Calculated properties

According to PBEsol, the (001) ZrPtPd₂ surface (Cmcm) (4.6 Å thick layer) has a work function of 4.89 eV.

According to HSE06, a slab cut parallel to the (001) plane of Au₃Cu₂ (~13 Å thick ({111} of the parent tetragonal lattice), outermost Au replaced by Ag) has a work function of 4.05 eV.

According to HSE06, the (110) Ru₃GeSi₂ surface (P4/mmm) (8.3 Å thick layer) has a work function of 4.86 eV.

At the PBEsol level, the (110) Ba₂SrIn surface (I4̄) (10.0 Å thick layer) shows a work function of 2.35 eV.

According to LDA, the (001) In₄Sn surface (P4/nbm) (13.1 Å thick layer) (remark: doubtful) has a work function of 4.00 eV.

At the LDA level, the (101̄1) YTi₆Sn₄ surface (R3̄m) (14.5 Å thick layer) shows a work function of 3.99 eV.

According to LDA, the (110) ScHfN₂ surface (P4/mmm) (11.2 Å thick layer) has a work function of 2.31 eV.

At the r2SCAN level, the (001) La₅Ga₂ surface (C2/c) (8.7 Å thick layer) (remark: doubtful: the cells may differ in a second way, such as a distortion that only some of them made, so their differences needn't come from the stated change) shows a work function of 2.77 eV.

At the PBEsol level, the (11-20) surface of Rh3Sn4 (R-3m) (10.2 Å film) shows a work function of 4.48 eV.

At the PBEsol level, the (100) TiCo₅ surface (Cmmm) (7.0 Å thick layer) (remark: doubtful) shows a work function of 4.49 eV.

At the HSEsol level, the (101) surface of Ti5In4Al (P4/mmm) (11.6 Å film) shows a work function of 3.63 eV.

According to PBEsol, the (110) ScAuAg surface (P4/mmm) (5.0 Å thick layer) has a work function of 4.00 eV.

According to PBEsol, the (110) surface of Sc5ZrAu4 (P4/mmm) (9.3 Å film) has a work function of 3.61 eV.

At the LDA level, the (110) Ti₂TaGe surface (P4/mmm) (11.7 Å thick layer) shows a work function of 4.73 eV.

At the PBEsol level, the (110) Au₃Ag₂ surface (I4/mmm) (6.1 Å thick layer) shows a work function of 4.92 eV.

At the r2SCAN level, a (110) film of YScAuAg (about 10 Å thick, with Cu for the outermost Ag) shows a work function of 3.39 eV.

At the PBEsol level, the (101̄0) Sc₃PtGa₅ surface (P6̄2m) (17.2 Å thick layer) shows a work function of 3.80 eV.

According to HSEsol+SOC, the (10-10) surface of TaMo5 (P-3m1) (7.7 Å film) has a work function of 4.26 eV.

At the PBEsol level, the (110) surface of Zr2VN2 (C2/m) (12.3 Å film) shows a work function of 2.92 eV.

According to PBEsol, the (001) Ta₂NbMo₈ surface (C2/m) (13.7 Å thick layer) has a work function of 3.86 eV.

According to PBEsol, the (100) BaIrPtGa₂ surface (P4/nmm) (8.7 Å thick layer) has a work function of 3.56 eV.

According to r2SCAN+D3(BJ), the (100) Mg₃Pt₇ surface (C2/m) (6.9 Å thick layer) has a work function of 4.10 eV.

At the LDA level, a slab cut parallel to the (101̄0) plane of SnAs (tin arsenide) (thickness ≈ 10 Å, Au substituted for the outermost As) shows a work function of 4.58 eV.

According to MS-B86bl, the (001) TaW₃Mo₈ surface (Immm) (9.4 Å thick layer) has a work function of 3.80 eV.